r2SCAN run on HfW2Fe9 (space group R-3m) finished: sizes of spin moments (with spin-orbit coupling, Hf) = 0.38 μB, net spin moment (with spin-orbit coupling) = 20.58 μB per formula unit
r2SCAN run on ZrRhIrGa (space group I-4m2) finished: calculated band gap = 0.00 eV